Computed values

crystal & space group & functional & remark & result \\
\hline
ordered CuIn0.5Ga0.5Te2 & I-42m, tetragonal & HSE06+SOC & - & 300 K thermoelectric power (TEP) without doping -396 μV/K; 600 K thermoelectric power (TEP) without doping -245 μV/K; 900 K thermoelectric power (TEP) without doping -182 μV/K \\
Ag2CuPS4 & I-4, tetragonal & r2SCAN+SOC & - & intrinsic Saa(900 K) -574 μV/K; Seebeck coefficient along c at zero doping and T = 900 K -626 μV/K \\
β-BaCu4S3 & - & r2SCAN+SOC & The undoped crystal's own electrons and holes change the coefficient by 10 μV/K or more up to 10¹⁸ per cm³ at 300 K, up to 10¹⁹ at 600 K and up to 10²⁰ at 900 K, and the second set's often at heavier doping and lower temperature too. Those values, of which some even have their sign reversed, hang on the gap, and on giving electrons and holes the same relaxation time. r2SCAN usually makes a gap too narrow. HSE06 gives these bands a gap of 0.88 eV & 300 K thermoelectric power (TEP) without doping -56 μV/K; 600 K thermoelectric power (TEP) without doping -31 μV/K; 900 K thermoelectric power (TEP) without doping -27 μV/K \\
IrSe2 (iridium diselenide) & Pnma, orthorhombic & r2SCAN+SOC & The undoped crystal's own electrons and holes change the coefficient by 10 μV/K or more up to 10²¹ per cm³ at 300 K, up to 10²¹ at 600 K and up to 10²¹ at 900 K, and the second set's often at heavier doping and lower temperature too. Those values hang on the overlap, and on giving electrons and holes the same relaxation time. r2SCAN can close a real gap. HSE06 gives these bands no gap & intrinsic Saa(300 K) 30 μV/K; intrinsic Saa(600 K) 36 μV/K; intrinsic Saa(900 K) 41 μV/K; b-axis Seebeck coefficient αb (undoped, T = 300 K) 11 μV/K; b-axis Seebeck coefficient αb (undoped, T = 600 K) 1 μV/K; b-axis Seebeck coefficient αb (undoped, T = 900 K) -11 μV/K \\